ωB97X-D3(BJ) gives the TS of the protolysis TaBr2Cl3(g) + HCl(g) → TaBrCl4(g) + HBr(g) (singlet pathway) a d(H–Br) of the forming bond of 1.66 angstrom and a Mayer bond order of the developing hydrogen–bromine bond of 0.50. DFT (r2SCAN) predicts that heavily doped BP (F-43m) with 1.56% substitution of B by C ([C] = 6.7×10²⁰ cm⁻³) (ordered doping, neutral -43m-symmetry centers, lattice parameters constrained to those of the undoped r2SCAN crystal) (remark: not checked against measurements) has a ⟨dNN⟩ around C of 1.940 angstrom, a displacement Δr of C relative to the host lattice site of 0.00 angstrom and a mean nearest-neighbour distance at the substitution site in the pristine host of 1.964 angstrom. r2SCAN on r2SCAN+rVV10 geometries predicts that a C atom (bonded to O and Co, and to Cu of the surface; one of 4 alike) of intact adsorbed Co2(CO)8 on adsorbate-free Cu (111) facet (surface coverage 1.14 nm⁻²) (remark: at best metastable, as a reacted form is lower) has a ground-state partial charge on C from Bader analysis of 0.83 e, a Bader charge of C with the core hole (hole charge included) of 0.13 e and a Bader electrons gained by the adsorbate upon core-hole creation (overestimates the charge transfer) of 1.06. harmonic transition-state theory on rev-vdW-DF2 predicts that the reaction Al(N(CH3)2)(dmap)* → Al(N(CH3)2)* + dmap* on Al/Cu-terminated θ-CuAl2(101) (dmap: 1-dimethylamino-2-propoxide) (remark: this method missed its lab check on barriers; DFT didn't follow the whole path) has a log₁₀ of the forward rate constant kf (s⁻¹) at 200 °C of -0.8, a log₁₀ of the forward rate constant kf (s⁻¹) at 300 °C of 1.9, a log₁₀ of the forward rate constant kf (s⁻¹) at 400 °C of 3.8 and a log10 of the reverse rate constant in s⁻¹ at 300 °C, per site at unit coverages of 5.0.